Compound & System & Functional & Remark & k_stretch(F–Si) for the nearest Si [eV/Å²] & Radial force constant kr between F and each of the 2nd to 4th closest neighbouring Si atoms [eV/Å²] \\
\hline
3C-silicon carbide & F substitutional on C, in the q = +3 charge state & hybrid DFT (HSE06) & rough, as a distortion around the defect is nearly unstable & -1.8 & -2.9 \\